Simulation summary

According to PET-MAD-S 1.6 (machine-learned potential), Au1 Hf1 In1 Nb3 (space group No. 1) has a shear modulus (Hill average) of 50.64 GPa, a Young's modulus (Hill average) of 135.6 GPa, a Poisson's ratio (Hill average) of 0.339, a longitudinal speed of sound in a polycrystal of 4.290 km/s, a transverse speed of sound in a polycrystal of 2.118 km/s and an elastic Debye temperature of 266.0 K.

At the DFT (PBEsol) level, Cu1 Se2 Tl1 (space group No. 115) shows a shear modulus (Hill average) of 18.37 GPa, a Young's modulus (Hill average) of 49.66 GPa, an elastic constant C11 of 85.31 GPa, an elastic constant C12 of 33.72 GPa, an elastic constant C13 of 48.54 GPa and an elastic constant C33 of 69.52 GPa.

According to PET-OMat-S+D3(BJ) (machine-learned potential), Cl6 Cu2 Zr1 (space group No. 148) has a shear modulus (Hill average) of 9.68 GPa, a Young's modulus (Hill average) of 25.27 GPa, an elastic constant C11 of 42.89 GPa, an elastic constant C12 of 21.56 GPa, an elastic constant C13 of 9.06 GPa and an elastic constant C33 of 34.60 GPa.

At the MACE-MPA-0 (machine-learned potential) level, Pt1 W5 (space group No. 65) shows a shear modulus (Hill average) of 71.04 GPa, a Young's modulus (Hill average) of 196.0 GPa, a Poisson's ratio (Hill average) of 0.380, a longitudinal speed of sound in a polycrystal of 4.337 km/s, a transverse speed of sound in a polycrystal of 1.910 km/s and an elastic Debye temperature of 255.6 K.